| crystal | symmetry | functional | result |
|---|---|---|---|
| Cs2WO4 (caesium tungstate) | #70 | r²SCAN+rVV10 | formation energy -2.38 eV/atom |
| BaGa2Se4 | #66 | r²SCAN+rVV10 | formation energy -1.27 eV/atom |
| Lu2ZnPtO6 | P21/c | r2SCAN | calculated band gap 2.24 eV |
| TeO3 (tellurium(VI) oxide) | #63 | r²SCAN+rVV10 | bulk modulus 67 GPa |
| Cs2KAs | #11 | r²SCAN+rVV10 | density 4.16 g/cm³; energy above competing phases -3 meV/atom; cohesive energy 1.86 eV/atom |
| MoOs6Si | #187 | r2SCAN | formation energy 0.14 eV/atom |
| IrSI | #216 | r²SCAN+D3 | formation energy -0.29 eV/atom |
| RbSnF3 | #186 | HSE06 | calculated least direct gap 5.66 eV |
| Ba2Ca2Fe4O9 | #139 | r2SCAN | volume 13.2 Å³/atom |
| VS (vanadium(II) sulfide) | #194 | r2SCAN | spin polarisation of a current along its best direction 0.0 %; largest altermagnetic splitting 0.00 eV; mean altermagnetic splitting 0.000 eV; lead of the best altermagnetic order over the best other -163.3 meV per magnetic atom |
| K2MnCl6 (potassium hexachloromanganate(IV)) | #225 | r2SCAN | magnetic moment 0.00 μB/atom |
| SmAu2Ge2 | #139 | r2SCAN | density 11.38 g/cm³; states at Fermi level 0.25 per eV per atom |